First-principles data

We ran GGA-PBEsol on trigonal VNb2CN2 [P3m1] and found that its density is 7.562 g/cc, its mean nearest-neighbor separation is 2.155 angstrom, its a-axis lattice constant is 2.905 angstrom, its c-axis length is 8.318 angstrom and its average of the 6 shortest interatomic distances from the Nb site is 2.205 angstrom.